| Formula | Space group | Theory | Mean Bader charge (Ta) [e] | Mean Bader charge (V) [e] | Mean Bader charge (Ge) [e] | Mean Bader charge (C) [e] |
|---|---|---|---|---|---|---|
| monoclinic V4Ta2Ge3C3 | C2/c, No. 15 | r²SCAN | 1.56 | 1.26 | -0.85 | -1.87 |